Calculated properties

La3YO6 (21-34) (R-3) (outermost layer LaO, subsurface LaO and La2Y2O8, from the bulk band edges) was studied in HSE, where its ionization potential (IP) equals 5.4 eV.

O vacancy in α-AgGaO2 (R-3m) was studied in HSE (remark: further charges may be stable), where its trap level E_t − E_v (+/2+) equals 0.94 eV, its trap depth E_c − E_t (+/2+) equals 1.08 eV, its trap level E_t − E_v (0/+) equals 1.39 eV and its trap depth E_c − E_t (0/+) equals 0.63 eV.